[DFT-r2SCAN] Ta2GaC MAX phase: bulk modulus = 211 GPa
[r2SCAN+rVV10] Pr2Tb3Ga4 in P21/c: bulk modulus = 64 GPa
[r2SCAN+rVV10] Mg2ZnAs2 in No. 156: bulk modulus = 65 GPa
[DFT-r2SCAN] Ge3Te4 in No. 166: bulk modulus = 29 GPa
[r2SCAN+U] Li2BiNi3O8 in No. 148: bulk modulus = 105 GPa
[DFT-r2SCAN] LaScGe2O7 in No. 14: bulk modulus = 106 GPa
[DFT-r2SCAN] RuPt3 in No. 129: bulk modulus = 286 GPa
[r2SCAN+rVV10] ZnBe2Se3 in No. 36: bulk modulus = 76 GPa
[r2SCAN+U] Cs4FeO3 in P-1: bulk modulus = 26 GPa
[DFT-r2SCAN] CaMnTe2 in No. 166: bulk modulus = 47 GPa
[DFT-r2SCAN] RhIrB in Pnma: bulk modulus = 278 GPa
[DFT-r2SCAN] TbAgOSe in No. 129: bulk modulus = 85 GPa
[DFT-r2SCAN] Sc12Ni6In in No. 204: bulk modulus = 81 GPa
[DFT-r2SCAN] La3SnN in No. 221: bulk modulus = 75 GPa
[DFT-r2SCAN] CaZrMn4Si4 in P4/mmm: bulk modulus = 128 GPa
[r2SCAN+rVV10] MnAs2S4 in C2/m: bulk modulus = 29 GPa
[r2SCAN+rVV10] lithium calcium orthosilicate in No. 121: bulk modulus = 107 GPa
[r2SCAN+rVV10] TaON in C2/m: bulk modulus = 244 GPa
[DFT-r2SCAN] CaSb3 in P-1: bulk modulus = 35 GPa
[DFT-r2SCAN] LuMn6Sn6 in No. 191: bulk modulus = 65 GPa
[r2SCAN+rVV10] Bi2OSe2 in P4/nmm: bulk modulus = 65 GPa
[DFT-r2SCAN] Nb3N2 in No. 167: bulk modulus = 287 GPa
[DFT-r2SCAN] Ba3Rh(CN)3 in No. 176: bulk modulus = 52 GPa
[DFT-r2SCAN] NaAlP2S6 in No. 43: bulk modulus = 23 GPa